We ran PBEsol+DMFT at 600 K on cadmium ferrite (Fe$_2$CdO$_4$) and found that its magnetic-ion share of the DOS at whichever edge of that gap has the smaller share is 0.0 %. We ran PBEsol+DMFT at 600 K on the cesium manganese bromide CsMnBr$_3$ (space group P6$_3$/mmc) and found that its magnetic-ion share of the DOS at whichever edge of that gap has the smaller share is 47 %. When the manganese titanium bromide MnTiBr$_5$ (space group C222$_1$) (double counting: following, kelvin: 600) is calculated with PBEsol+DMFT at 600 K, the magnetic-ion share of the DOS at whichever edge of that gap has the smaller share is 85 %. We ran PBEsol+DMFT at 600 K on W$_2$MnLa$_2$Ba$_2$O$_{12}$ (space group R$\bar{3}$m) and found that its magnetic-ion share of the DOS at whichever edge of that gap has the smaller share is 1 %. We ran PBEsol+DMFT at 600 K on the manganese oxide Mn$_4$O$_7$ (space group P$\bar{1}$) (double counting: following, kelvin: 600) and found that its magnetic-ion share of the DOS at whichever edge of that gap has the smaller share is 38 %. When T-CuLa$_2$O$_4$ (space group I4/mmm) (double counting: following, kelvin: 600) is calculated with PBEsol+DMFT at 600 K, the magnetic-ion share of the DOS at whichever edge of that gap has the smaller share is 41 %. When the chromium vanadium oxide CrVO$_3$ (space group R$\bar{3}$) (double counting: following, kelvin: 600) is calculated with PBEsol+DMFT at 600 K, the magnetic-ion share of the DOS at whichever edge of that gap has the smaller share is 83 %. When Mn$_3$YLa$_2$P$_3$O$_3$ (space group Pmmn) (double counting: following, kelvin: 600) is calculated with PBEsol+DMFT at 600 K, the magnetic-ion share of the DOS at whichever edge of that gap has the smaller share is 36 %.